CuNb₅Pt₄ (P4/mmm, #123), neutral v_Nb center (site 3 of 3), 40-atom cell, from the pure elements / PET-OMAD-S (machine-learned potential) / E_form: 2.12 eV
AgCu₃In (P1̄, #2), neutral v_Cu center (site 1 of 4), 30-atom cell, from the pure elements / r²SCAN+SOC (remark: doubtful: it includes the strain energy of another functional's geometry) / E_form: 0.70 eV
O₈SiTi₃ (Pm, #6), neutral Si_Ti center (site 1 of 3), 24-atom cell, from the pure elements / hybrid DFT (HSE06) (remark: doubtful: it includes the strain energy of another functional's geometry) / E_form: 1.30 eV
Cl₅Cs₂FIr (I4mm, #107), neutral v_Cl center (site 2 of 2), 36-atom cell, from the pure elements / vdW-DF-cx (remark: doubtful: it includes the strain energy of another functional's geometry) / E_form: 2.36 eV
Au₂Pd₅V (I4/mmm, #139), neutral Hᵢ center, 32-atom cell, from the pure elements / PET-OMat-S (machine-learned potential) / E_form: 0.10 eV
OY₃Zr (Pm3̄m, #221), neutral Yᵢ center, 40-atom cell, from the pure elements / LAK (remark: doubtful: it includes the strain energy of another functional's geometry) / E_form: 4.95 eV
Al₄AuBa₂Pd (Amm2, #38), neutral v_Ba center (19-fold site), 32-atom cell, from the pure elements / DFT (PBEsol) / E_form: 2.57 eV
AgAu₃Sr₂ (Cm, #8), neutral v_Sr center (site 2 of 2), 24-atom cell, from the pure elements / DFT (PBEsol) / E_form: 3.10 eV
Ge2Si13C (Cm), neutral Si vacancy (site 6 of 13), 32-atom cell, from the pure elements / DFT (r2SCAN) (remark: doubtful: it includes the strain energy of another functional's geometry) / E_form: 3.60 eV
In2Ga2P3Sb (P1), neutral P vacancy (next to 2 Ga and 2 In), 32-atom cell, from the pure elements / PET-OMat-S (machine-learned potential) / E_form: 1.82 eV
C₄O₃Ti₈ (C2/m, #12), neutral v_Ti center (next to 2 C and 3 O), 30-atom cell, from the pure elements / hybrid DFT (HSE06) (remark: doubtful: it includes the strain energy of another functional's geometry) / E_form: 2.78 eV
Al7P2As5 (Cm), neutral Al vacancy (site 5 of 7), 42-atom cell, from the pure elements / DFT (PBEsol) / E_form: 4.50 eV